Calculated properties

Within r2SCAN+rVV10, a bilayer of MoSiGeN4 (N-Si-N-Mo-N-Ge-N from the bottom) on MoSiGeN4 (N-Ge-N-Mo-N-Si-N from the bottom) sliding from AbBcBbA BcCaCcB to AbBcBbA CaAbAaC stacking (sites lettered from the bottom, anions in capitals) (remark: not checked against measurements) is found to have an interlayer sliding barrier per unit area of 1.912 meV Å⁻², an interlayer shear strength of 562 MPa, a 2D elastic coefficient C11 for an individual layer of 524.8 N/m and a 2D elastic coefficient C12 for an individual layer of 157.8 N/m.